First-principles data

crystal & case & theory & remark & result \\
\hline
Co + Sb system (two neutral atoms in free space) & lowest electronic state found, head-on collision, by centre-of-mass energy & scalar-relativistic MP2 & not checked against measurements & distance of closest approach r$_{0}$ at E = 100 eV 1.098 Å \\
an isolated pair of neutral C and W atoms & lowest electronic state found, head-on collision, by centre-of-mass energy & scalar-relativistic MP2 & not checked against measurements; lacks spin-orbit coupling, which matters here & distance of closest approach r$_{0}$ at E = 1 eV 1.316 Å; distance of closest approach r$_{0}$ at E = 3 eV 1.279 Å; distance of closest approach r$_{0}$ at E = 10 eV 1.186 Å; distance of closest approach r$_{0}$ at E = 30 eV 1.039 Å; distance of closest approach r$_{0}$ at E = 100 eV 0.836 Å \\
He + As system (two neutral atoms in free space) & lowest electronic state found, head-on collision, by centre-of-mass energy & scalar-relativistic Hartree-Fock & not checked against measurements & distance of closest approach r$_{0}$ at E = 1 eV 2.063 Å; distance of closest approach r$_{0}$ at E = 3 eV 1.631 Å; distance of closest approach r$_{0}$ at E = 10 eV 1.094 Å; distance of closest approach r$_{0}$ at E = 30 eV 0.837 Å; distance of closest approach r$_{0}$ at E = 100 eV 0.594 Å; distance of closest approach r$_{0}$ at E = 300 eV 0.3889 Å \\
Si + Mo system (two neutral atoms in free space) & lowest electronic state found, head-on collision, by centre-of-mass energy & scalar-relativistic LDA & not checked against measurements & distance of closest approach r$_{0}$ at E = 1000 eV 0.519 Å; distance of closest approach r$_{0}$ at E = 3000 eV 0.3482 Å \\
Se + Br system (two neutral atoms in free space) & lowest electronic state found, head-on collision, by centre-of-mass energy & scalar-relativistic CCSD(T) & not checked against measurements & distance of closest approach r$_{0}$ at E = 1000 eV 0.612 Å \\
an isolated pair of neutral Be and Mg atoms & lowest electronic state found, head-on collision, by centre-of-mass energy & scalar-relativistic PBE0 & not checked against measurements & distance of closest approach r$_{0}$ at E = 1000 eV 0.2193 Å; distance of closest approach r$_{0}$ at E = 3000 eV 0.117 Å \\
Cd + Lu system (two neutral atoms in free space) & lowest electronic state found, head-on collision, by centre-of-mass energy & scalar-relativistic MP2 & not checked against measurements & distance of closest approach r$_{0}$ at E = 1 eV 2.379 Å; distance of closest approach r$_{0}$ at E = 3 eV 2.133 Å; distance of closest approach r$_{0}$ at E = 10 eV 1.802 Å; distance of closest approach r$_{0}$ at E = 30 eV 1.503 Å; distance of closest approach r$_{0}$ at E = 100 eV 1.204 Å \\
Ga + Lu system (two neutral atoms in free space) & lowest electronic state found, head-on collision, by centre-of-mass energy & scalar-relativistic MP2 & not checked against measurements; less sure, as one determinant describes the pair poorly & distance of closest approach r$_{0}$ at E = 3 eV 1.921 Å; distance of closest approach r$_{0}$ at E = 10 eV 1.658 Å \\